Computed values

With ωB97M-V//ωB97X-D3(BJ), we obtain for gaseous Pd(NH2)(acac) (name: (acetylacetonato)(amido)palladium) a change in the cation's energy on relaxing from the neutral's geometry of -0.78 eV and a change in the anion's energy on relaxing from the neutral's geometry of -0.59 eV. Calculations on gaseous Te(NEtMe)2 (name: bis(ethylmethylamido)tellurium) with ωB97M-V//ωB97X-D3(BJ) (remark: the ion is at best metastable) yield a change in the cation's energy on relaxing from the neutral's geometry of -0.84 eV. With ωB97M-V//ωB97X-D3(BJ), we obtain for gaseous P(iPr)3 (name: triisopropylphosphine) a change in the cation's energy on relaxing from the neutral's geometry of -0.64 eV. Calculations on gaseous PdCpH (name: (cyclopentadienyl)hydridopalladium) with ωB97M-V//ωB97X-D3(BJ) yield a change in the cation's energy on relaxing from the neutral's geometry (the cation is rearranged) of -1.46 eV and a change in the anion's energy on relaxing from the neutral's geometry of -0.46 eV.